DFT results

r2SCAN meta-GGA gives IrRhPt₁₀ in I4/mmm, tetragonal an electronic density of states near the Fermi level (within about 0.4 eV) of 1.426 states/eV per atom.

HSE12 gives PdRu₇Si₄ in I-42m, tetragonal (same cell size and shape as PdPt₇Si₄) an electronic density of states near the Fermi level (within about 0.4 eV) of 0.689 states/eV per atom.

DFT-LDA gives Ge4S5Se3 in Pm (on the lattice of Pt4S5Se3) an electronic density of states near the Fermi level (within about 0.4 eV) of 0.256 states/eV per atom.

vdW-DF-cx predicts that MgMoSe₄ in C2/c, monoclinic has an electronic density of states near the Fermi level (within about 0.4 eV) of 0.382 states/eV per atom.

DFT (PBEsol) gives CaMnRhP2 in I-4m2 (remark: doubtful: it relaxed to a cell whose proportions differ from the given one's by over 8%) an electronic density of states near the Fermi level (within about 0.4 eV) of 0.514 states/eV per atom.

rev-vdW-DF2 gives Sc2BiTe in C2/m an electronic density of states near the Fermi level (within about 0.4 eV) of 0.613 states/eV per atom.

DFT (PBEsol) predicts that LuSc₂Sn₃O₆ in C2/m, monoclinic has an electronic density of states near the Fermi level (within about 0.4 eV) of 0.123 states/eV per atom, a VRH shear modulus G of 52.62 GPa, a VRH Young's modulus of 138.1 GPa, a largest normal-mode wavenumber at the simulation cell's Brillouin-zone center of 570.8 cm⁻¹, a ΔE_mix vs. R-3m ScSnO₂ and R-3m LuSnO₂ of 2.839 meV per atom and a polycrystalline Poisson's ratio ν (Hill average) of 0.312.

optB88-vdW predicts that MnCoNi₁₀ in C2/m, monoclinic has an electronic density of states near the Fermi level (within about 0.4 eV) of 1.302 states/eV per atom, a spin polarization near the Fermi level of -45.14 % and a largest on-site spin moment of 3.146 Bohr magnetons.

r2SCAN meta-GGA predicts that Zr₄Ta₄HgAu₃ in I4mm, tetragonal has an electronic density of states near the Fermi level (within about 0.4 eV) of 0.795 states/eV per atom.

r2SCAN+SOC predicts that VW₂MoSi₈ in Cmmm, orthorhombic has an electronic density of states near the Fermi level (within about 0.4 eV) of 0.235 states/eV per atom.

GFN1-xTB (tight binding) predicts that cubic MgTi₂O₄ (+1% (110) biaxial strain) has an electronic density of states near the Fermi level (within about 0.4 eV) of 1.124 states/eV per atom, an energy difference ΔE with respect to the unstrained lattice of 1.234 meV per atom and a mean in-plane stress σ_∥ (positive = tensile) of 1.870 GPa.

DFT-LDA gives Zr₄Al in I4/m, tetragonal an electronic density of states near the Fermi level (within about 0.4 eV) of 1.175 states/eV per atom.

r2SCAN+SOC predicts that ZrNb2N3 in P-6m2 has an electronic density of states near the Fermi level (within about 0.4 eV) of 0.295 states/eV per atom.

MS-B86bl predicts that PbSi2Ge3 in P3m1 (on the lattice of SnSi2Ge3) (remark: doubtful: the cell isn't fully relaxed) has an electronic density of states near the Fermi level (within about 0.4 eV) of 0.189 states/eV per atom.

r2SCAN meta-GGA predicts that Nb2S3O in Pm has an electronic density of states near the Fermi level (within about 0.4 eV) of 0.426 states/eV per atom.

DFT (PBEsol) predicts that SnGe₄Pb₇ in P3m1, trigonal has an electronic density of states near the Fermi level (within about 0.4 eV) of 0.540 states/eV per atom.

r2SCAN meta-GGA gives Hf5TiSn2 in I4/mmm an electronic density of states near the Fermi level (within about 0.4 eV) of 1.003 states/eV per atom and a largest normal-mode wavenumber at the simulation cell's Brillouin-zone center of 180.5 cm⁻¹.

HSE06 hybrid DFT gives Hf2Co in I4/mcm an electronic density of states near the Fermi level (within about 0.4 eV) of 0.654 states/eV per atom and a largest normal-mode wavenumber at the simulation cell's Brillouin-zone center of 248.2 cm⁻¹.

OFR2 predicts that Zr₂MnRh in P4/mmm, tetragonal has an electronic density of states near the Fermi level (within about 0.4 eV) of 0.453 states/eV per atom.

rev-vdW-DF2 gives V2Mo2SSe7 in P3m1 an electronic density of states near the Fermi level (within about 0.4 eV) of 0.292 states/eV per atom, a spin polarization near the Fermi level of -15.00 % and a largest on-site spin moment of 0.850 Bohr magnetons.

vdW-DF2 predicts that B1 indium nitride has an electronic density of states near the Fermi level (within about 0.4 eV) of 0.316 states/eV per atom.

SCAN gives CrAlGa₃ in R-3m, rhombohedral (remark: doubtful) an electronic density of states near the Fermi level (within about 0.4 eV) of 0.182 states/eV per atom.

r2SCAN+rVV10 predicts that Mn₂Ru₄Al₃In₃ in I4/mmm, tetragonal (same cell size and shape as Mn₂Fe₄Al₃In₃) has an electronic density of states near the Fermi level (within about 0.4 eV) of 0.806 states/eV per atom, a spin polarization near the Fermi level of -34.78 % and a largest on-site spin moment of 3.624 Bohr magnetons.

r2SCAN+SOC predicts that SrAgGe₃ in Fmm2, orthorhombic has an electronic density of states near the Fermi level (within about 0.4 eV) of 0.261 states/eV per atom.